Simulation summary

When Ba<sub>2</sub>Sr<sub>3</sub>Al<sub>9</sub> [R-3m] is calculated with DFT-r2SCAN, the nearest neighbours (Al–Al) is 2.71 Å, the nearest neighbours (Sr–Al) is 3.37 Å and the nearest neighbours (Ba–Al) is 3.43 Å. We ran DFT-r2SCAN on Zr<sub>6</sub>PdTe<sub>2</sub> [P-62m] and found that its nearest neighbours (Zr–Pd) is 2.70 Å and its nearest neighbours (Zr–Te) is 2.98 Å. We ran DFT-r2SCAN on Mn<sub>4</sub>SiAsP<sub>2</sub> [Pmm2] and found that its nearest neighbours (Mn–P) is 2.36 Å, its nearest neighbours (Mn–Si) is 2.51 Å and its nearest neighbours (Mn–As) is 2.54 Å. When Y<sub>4</sub>IrSi<sub>3</sub> [Pmm2] is calculated with DFT-r2SCAN, the nearest neighbours (Ir–Si) is 2.46 Å, the nearest neighbours (Si–Si) is 2.46 Å, the nearest neighbours (Y–Ir) is 2.95 Å and the nearest neighbours (Y–Si) is 2.96 Å. When Zr<sub>5</sub>Co<sub>2</sub>Pt [I4/mcm] is calculated with DFT-r2SCAN, the nearest neighbours (Co–Co) is 2.55 Å, the nearest neighbours (Zr–Co) is 2.66 Å and the nearest neighbours (Zr–Pt) is 2.90 Å. When LaPtAsO [P4/nmm] is calculated with DFT-r2SCAN, the nearest neighbours (La–O) is 2.42 Å and the nearest neighbours (Pt–As) is 2.50 Å. When Pb2P2O7 [P-1] is calculated with DFT-r2SCAN, the nearest neighbours (P–O) is 1.51 Å and the nearest neighbours (Pb–O) is 2.42 Å. We ran DFT-r2SCAN on RaSrCe<sub>2</sub>O<sub>6</sub> [P2<sub>1</sub>/m] and found that its nearest neighbours (Ce–O) is 2.23 Å, its nearest neighbours (Sr–O) is 2.55 Å and its nearest neighbours (Ra–O) is 2.77 Å. We ran DFT-r2SCAN on LaCrB4 [#55] and found that its nearest neighbours (B–B) is 1.72 Å, its nearest neighbours (Cr–B) is 2.35 Å and its nearest neighbours (La–B) is 2.76 Å. We ran DFT-r2SCAN on Mg<sub>2</sub>PtAu<sub>6</sub> [C2/m] and found that its nearest neighbours (Mg–Pt) is 2.78 Å, its nearest neighbours (Au–Au) is 2.79 Å and its nearest neighbours (Mg–Au) is 2.79 Å. When Rb<sub>3</sub>BiSb<sub>2</sub>O<sub>6</sub> [P-3m1] is calculated with DFT-r2SCAN, the nearest neighbours (Sb–O) is 1.94 Å, the nearest neighbours (Bi–O) is 2.35 Å and the nearest neighbours (Rb–O) is 2.99 Å. We ran r²SCAN+U on Rb2SrPuO4 [P2/m] and found that its nearest neighbours (Pu–O) is 2.18 Å, its nearest neighbours (Sr–O) is 2.52 Å and its nearest neighbours (Rb–O) is 2.86 Å.